In2Ga2SSe3 (P3m1), Pd substituting for In (next to 1 Ga and 3 Se), 1 in 8 / MS2 (remark: doubtful: it includes the strain energy of another functional's geometry) / substitutional energy: 1.87 eV
Co3Au(111) (#221), 8.4 Å film / DFT (PBE) (remark: doubtful) / density of states within about 0.2 eV of the Fermi energy: 0.873 states/eV per atom / spin polarization near the Fermi level: -52.90 %
Mo2S3Se (#11), nanosheet, 3 layers / DFT-LDA (remark: doubtful) / ionization potential (IP): 5.25 eV
Sr2ZrTiO6 (#225) / DFT-LDA / ρ_calc: 5.407 g/cc / mean NN distance: 2.119 Å / cell length a: 7.959 Å / Sr–neighbour distance averaged over the 12 closest atoms: 2.814 Å
CsRbCd2Br6 (#225) / AM05 / effective mass of electrons: 0.13 m_e
rhombohedral NaNbO3 (#161), N on the O site (N_O), 8.33% N / DFT (PBEsol) / total spin magnetic moment of the cell: 1 μB / max. atomic spin moment m_s: 0.510 μB
WMoS4 (#12), nanosheet, 2 layers / PBE+D3(BJ) / mean NN distance: 2.403 Å / out-of-plane distance between the outermost atoms: 9.219 Å / mean interlayer distance: 6.075 Å
Y2AsPO8 (#119) / DFT-LDA / atomic volume: 12.1 Å³/atom
Ba2CdAs2 (Cmc21), (100) surface, 6.8 Å film / DFT (PBE) / computed min. direct gap: 0.761 eV
Ga2Al2As3P (#42) / r2SCAN meta-GGA / bulk modulus B_0: 78 GPa
MnFe3Ni12 (P4/mmm) / r2SCAN meta-GGA / total spin magnetic moment of the cell: 21.37 μB / max. atomic spin moment m_s: 3.519 μB
Cu (Fm-3m), (111) surface, 6.2 Å film / DFT (PBE) / vacuum work function: 4.73 eV [experiment: work function 4.89 eV (fcc, single crystal, (111) face)]